gaseous CF3CH2OCF2CHF2, name: 1,1,2,2-tetrafluoroethyl 2,2,2-trifluoroethyl ether
functional: ωB97X-D3(BJ)
longest C-O bond length: 1.423 Å